Simulation summary

| compound | case | theory | remark | valence band maximum below the vacuum level [eV] |
|---|---|---|---|---|
| ordered In0.5Ga0.5S | freestanding sheet, two layers, parallel, S over S | rVV10 | doubtful | 6.52 |
| MoSeTe | sheet, two layers, turned 180°, Te over Mo | DFT (r2SCAN) | doubtful | 5.73 |
| ordered InSe0.5S0.5 | freestanding sheet, two layers, turned 180°, S over Se | PBE+D3(BJ) | doubtful | 5.70 |
| HfSe2 | freestanding sheet, two layers, turned 180°, Se over a hollow | rSCAN | - | 6.41 |
| WS2 | freestanding sheet, two layers, turned 180°, S over a hollow | PBE+D3(BJ) | - | 5.26 |
| MoTe2 | sheet, two layers, turned 180°, Te over Mo | DFT-PBE | - | 4.76 |
| BiSbSe2Te | freestanding sheet, two layers, turned 180°, Se over Te | PBE+D3 | - | 5.30 |
| SnSSe | sheet, two layers, turned 180°, Se over S | revPBE+D3 | doubtful | 6.54 |
| MoSe2 | freestanding sheet, two layers, parallel, Se over Se | DFT (LDA) | - | 5.55 |
| ordered HfNI0.5Br0.5 | freestanding sheet, two layers, turned 180°, I over Hf | AM05 | doubtful | 5.26 |
| Si3H | freestanding sheet, two layers, turned 180°, H over H | PBE0@PBE | - | 5.29 |
| InSbTe3 | freestanding sheet, two layers, turned 180°, Te over a deeper Te | PBE+D3 | doubtful: the k-points may have missed a band edge, or a crossing of bands | 4.34 |
| CoBr2 | sheet, two layers, turned 180°, Br over a deeper Br | LDA+U | - | 6.62 |
| InGaTe2 | sheet, two layers, turned 180°, Te over a hollow | PBE+D3(BJ) | doubtful | 4.99 |
| ZrS2 | freestanding sheet, two layers, parallel, S over a deeper S | DFT-PBE | - | 6.35 |
| GeScSbSe4 | freestanding sheet, two layers, turned 180°, Se over Se | DFT (r2SCAN) | doubtful | 5.06 |